DFT results

We ran vdW-DF-C09 on TlLi₂Cl₃(0 1 0) in Immm (7.7 Å thick film) and found that its calculated minimum direct energy gap is 3.384 eV.
We ran DFT (r2SCAN) on Ba2SnTe3 in C2/c and found that its calculated minimum direct energy gap is 2.084 eV.
When the (110) surface of Li2O in Fm-3m (4.9 Å film) is calculated with hybrid DFT (HSE06), the calculated minimum direct energy gap is 4.541 eV.
We ran hybrid DFT (HSE06) on the (100) surface of BeZn2Te3 in Imm2 (8.4 Å film) and found that its calculated minimum direct energy gap is 2.906 eV.
When SnAg₂Te₃(0 1 0) in Fdd2 (20.3 Å thick film) is calculated with HISS, the calculated minimum direct energy gap is 0.951 eV.
When GaInSe₃ in P2₁/m is calculated with HSE12, the calculated minimum direct energy gap is 1.695 eV.
We ran HISS on SnTiS₄(0 0 1) in P2₁/c (12.2 Å thick film) and found that its calculated minimum direct energy gap is 1.183 eV.
When B₂PSb in R3m is calculated with DFT (r2SCAN), the calculated minimum direct energy gap is 1.688 eV.
When CdC₄N₂H₄Cl₂(1 0 0) in C2/m (17.3 Å thick film) is calculated with HISS, the calculated minimum direct energy gap is 4.470 eV.
When Al₃GaInSb₅(0 1 0) in Imm2 (6.6 Å thick film) is calculated with hybrid DFT (HSE06), the calculated minimum direct energy gap is 0.925 eV.
We ran hybrid DFT (HSE06) on Cd₅STe₄(0 1 0) in Cm (4.5 Å thick film) and found that its calculated minimum direct energy gap is 2.802 eV.
We ran HISS on the (110) surface of Al2CS in I-42d (5.3 Å film) and found that its calculated minimum direct energy gap is 2.061 eV.